At the transition-state theory on rev-vdW-DF2//r²SCAN+rVV10 level, the reaction O-H* + SiMe2(nBu)(NMe2) → O-SiMe2(nBu)* + HNMe2 (SiMe2(nBu)(NMe2) = butyl(dimethylamino)dimethylsilane) on methylated amorphous SiO2 as a model for SiOCH, with 2.8 Si–CH3 nm⁻² and 1.4 OH nm⁻² (cell footprint 1.45 nm², gas pressure set to 10 Pa) (remark: this method missed its lab check on sticking probabilities; one patch of a glass that a learned potential made; the slab may have a lower form) shows an Arrhenius parameter Ea for the rate constant from the adsorbed state at 250 °C of 0.64 eV, a lg(k/s⁻¹) for the reaction starting from the adsorbed state, 250 °C of 5.2, a log10(k_rev/s⁻¹) at 250 °C of 0.1 and a log10 of the reaction probability per surface collision at 250 °C of -5.1.